Computed values

1. AuAg$_3$S$_2$(010) slab (Ibam), film thickness 19.0 Å: PBEsol electron affinity 4.2 eV
2. CdSnO$_3$ (cadmium metastannate) (R3c), (11$\bar{2}$0) surface plane, film thickness 11.1 Å: HSE06 electron affinity 5.2 eV
3. PdCsCl$_3$(110) slab (Ibam), film thickness 8.3 Å: r2SCAN electron affinity 4.3 eV
4. Cd$_2$MgSTe$_2$(010) slab (Cm), film thickness 6.6 Å: PBEsol+D3(BJ) electron affinity 3.4 eV
5. PbLa$_2$I$_2$ (P$\bar{3}$m1), 2D sheet, 2 layers thick: optB86b-vdW electron affinity 4.2 eV
6. FrZnBi, (11-20) film, about 9 Å thick, with As for the outermost Bi: BEEF-vdW electron affinity 2.8 eV
7. B-tantalum(V) oxide(001) slab (C2/c), film thickness 8.1 Å: PBEsol electron affinity 5.4 eV; vs lab value: Ta2O5 (phase not stated): electron affinity = 3.3 eV
8. Bi$_2$SrO$_6$(10$\bar{1}$1) slab (P6$_3$/mcm), film thickness 6.6 Å: PBEsol electron affinity 5.8 eV
9. perovskite scandium chromite(001) slab, film thickness 10.0 Å: PBEsol (remark: not the ground state) electron affinity 3.5 eV
10. CrBr$_2$ (chromium dibromide) (P4$_2$/mnm), (001) surface plane, film thickness 3.7 Å: r2SCAN+rVV10 electron affinity 4.7 eV
11. NbTl$_2$CsTe$_4$(001) slab (I$\bar{4}$2m), film thickness 9.0 Å: HLE16 electron affinity 4.6 eV
12. CaMnCl4, sheet: HISS electron affinity 2.5 eV
13. BaScAuS3 (P21/m), (010) surface, 9.8 Å film: HSE06 electron affinity 3.5 eV
14. InCaClBr$_2$(100) slab (Cmcm), film thickness 8.5 Å: PBEsol electron affinity 2.9 eV
15. CuMgP(110) slab (F$\bar{4}$3m), film thickness 10.2 Å: N12-SX electron affinity 2.8 eV
16. Bi2Sb2STe5, sheet: r2SCAN+D3(BJ) electron affinity 4.4 eV